Computed values

Q: What does HSE give for Ni2AuCu (P4/mmm) (remark: doubtful)?
A: The lowest optical phonon at the zone centre (negative if imaginary) is 119.0 cm⁻¹.

Task: estimate the HSEsol result for SnGeSi2O8 (Cmmm).
Answer: calculated smallest direct gap 4.574 eV